DFT results

Q: What does DD-RSH-CAM give for CsLiCdTe2 (I-4m2)?
A: The calculated bandgap is 2.90 eV.

Q: What does BEEF-vdW give for Ni2AuCu (I-4m2) (remark: doubtful: it includes the strain energy of another functional's geometry)?
A: The formation energy is 0.10 eV atom⁻¹.

Task: estimate the SG4 result for the (001) face of Ba3SiO (Pnma) (7.4 Å film) (remark: doubtful: it includes the strain energy of another functional's geometry).
Answer: γ_surf 0.39 J m-2

Q: What does DFT-HSE06 give for Sn2Sb2Te5 (P-3m1)?
A: The calculated width of the largest electronic gap close to EF is 0.528 eV and the calculated highest occupied to lowest unoccupied eigenvalue gap is 0.528 eV.

Q: What does PBEsol+D3(BJ) give for RbKMgH4 (I4mm) (remark: doubtful: it includes the strain energy of another functional's geometry)?
A: The formation energy is -0.33 eV atom⁻¹.

Q: What does DD-r2SCANH+SOC give for an As atom occupying a N lattice site (site 2 of 8) in Zn3In2Ge3N8 (Pm) (1 in 16)?
A: The calculated width of the largest electronic gap close to EF is 1.304 eV and the calculated highest occupied to lowest unoccupied eigenvalue gap is 1.304 eV.

Q: What does DFT-r2SCAN give for neutral Fe on the Ti site in TiFeNiAl (F-43m) (32-atom cell, from the pure elements)?
A: The E_f is 0.99 eV.

Q: What does TASK give for an isolated sheet of W2Mo3S9Se (remark: doubtful)?
A: The ionization energy is 5.75 eV.